Computed values

compound & system & theory & remark & thermochemical threshold energy at 0 K [eV] \\
\hline
gas-phase dissociative ionization e⁻ + V(NHMe)4 → V(NHMe)3 + NHMe⁺ (rearranged) + 2 e⁻ & - & ωB97M-V//ωB97X-D3(BJ) & not checked against measurements & 8.99 \\
the gas-phase dissociative ionization e⁻ + CoCp(PMe3) → Co(PMe3)⁺ + Cp + 2 e⁻ & - & r2SCAN-D4//ωB97X-D3(BJ) & not checked against measurements & 9.40 \\
the gas-phase dissociative electron attachment e⁻ + Sb(NEtMe)2(OH) → Sb(NEtMe)2⁻ + OH & - & ωB97M-V//ωB97X-D3(BJ) & not checked against measurements & 2.52 \\
gas-phase ion-pair formation e⁻ + IrCp(vtms)(CO) → IrCp(vtms)⁻ (rearranged) + CO⁺ + e⁻ & vtms: vinyltrimethylsilane & r2SCAN-D4//ωB97X-D3(BJ) & not checked against measurements & 15.44 \\
gas-phase dissociative electron attachment e⁻ + Se(NH2)(OtBu) → Se(NH2) + OtBu⁻ & - & ωB97M-V//ωB97X-D3(BJ) & not checked against measurements & 0.48 \\
the gas-phase dissociative electron attachment e⁻ + V(OH)(OEt)3 → V(OEt)3⁻ + OH & - & PBE0-D3(BJ)//ωB97X-D3(BJ) & not checked against measurements & 3.07 \\
gas-phase DEA channel TeH(NiPr$_{2}$) + e⁻ → TeH⁻ + NiPr$_{2}$ & - & CCSD(T)//ωB97X-D3(BJ) & not checked against measurements & -0.37 \\
gas-phase dissociative electron attachment e⁻ + Htriaz → (CH3)2CHNN + NHiPr⁻ & parent molecule: 1,3-diisopropyltriazene & CCSD(T)//ωB97X-D3(BJ) & not checked against measurements & 1.21 \\